We ran HSE06 hybrid DFT on ScAlPAs [R3m] and found that its computed electronic band gap is 1.57 eV.

We ran HSE06 hybrid DFT on Sb₄Al₄NAs₇ [R3m] and found that its computed electronic band gap is 0.00 eV.

When GeF4 [I-43m] (at 3 GPa) is calculated with DD-RSH-CAM, the computed electronic band gap is 13.09 eV.

We ran r2SCAN meta-GGA on In₂AlGaN₃As [Cm] and found that its computed electronic band gap is 0.00 eV.

Experimentally, NaBr (Fm-3m) has a band gap of 7.7 eV (single crystal). We ran GW (G0W0 from PBE) on B1 NaBr and found that its computed electronic band gap is 6.76 eV.

We ran HSE06 hybrid DFT on Zr5TaSi4 [P4/m] and found that its computed electronic band gap is 0.00 eV.

When Zr2PdPt3Al2 [P3m1] is calculated with HISS, the computed electronic band gap is 0.00 eV.

When GaAl2P3 [I-4m2] (+2.4% uniaxial strain along [001], other dimensions held) is calculated with r2SCAN meta-GGA, the computed electronic band gap is 1.86 eV.

We ran HSE06 hybrid DFT on ordered In₀.₅Ga₀.₂₅Al₀.₂₅As [I4̄] and found that its computed electronic band gap is 1.17 eV.

We ran r2SCAN meta-GGA on ordered Pt₅Sn₀.₅Ge₀.₅ [P1̄] and found that its computed electronic band gap is 0.00 eV.

Experimentally, NaF (Fm-3m) has a band gap of 11.6 eV (NaCl structure). When rock-salt NaF is calculated with SCAN+rVV10, the computed electronic band gap is 7.34 eV.

We ran evGW0@r2SCAN on ordered Mg₀.₂₅Zn₀.₇₅S₀.₅Se₀.₅ [R3m] (uniaxial strain ε = -1% along [0001]) and found that its computed electronic band gap is 3.15 eV.

When CaPdAl₆ [P4/mmm] (ε_biax = -2.4% in the (001) plane) is calculated with HISS, the computed electronic band gap is 0.00 eV.

We ran r2SCAN+SOC on CaZn5S4Te2 [P3m1] and found that its computed electronic band gap is 0.41 eV.

When LaLuNb₂O₈ [I4̄] (lattice parameters set to LaScNb₂O₈ values) is calculated with DD-RSH-CAM, the computed electronic band gap is 6.90 eV.

When V₄N₂AsSb [P6̄m2] is calculated with HSE06 hybrid DFT, the computed electronic band gap is 0.00 eV.

When MgPb₃Sn₂Se₆ [P3m1] (applied [112̄0]–[11̄00] shear of +3.6%) is calculated with HSE06 hybrid DFT (remark: doubtful: the cell's symmetry or starting geometry may have kept it from a lower structure), the computed electronic band gap is 0.21 eV.

When Cd2ZnO3 [Cc] is calculated with evGW0@r2SCAN, the computed electronic band gap is 0.62 eV.

When LiO₂Cl [C2/c] is calculated with DD-r2SCANH, the computed electronic band gap is 5.99 eV.

When GaGeBi [R3̄m] is calculated with HSE06 hybrid DFT, the computed electronic band gap is 0.00 eV.

When AgNO₃ [R3̄c] is calculated with HSE06 hybrid DFT, the computed electronic band gap is 0.00 eV.

When Sr4As2ClBr [P2/m] is calculated with DFT-LDA, the computed electronic band gap is 1.08 eV.

When CdZn3Te4 [Pmm2] is calculated with HSE06 hybrid DFT, the computed electronic band gap is 1.90 eV.

When CaPtH₄ [Immm] is calculated with DD-PBE0, the computed electronic band gap is 1.97 eV.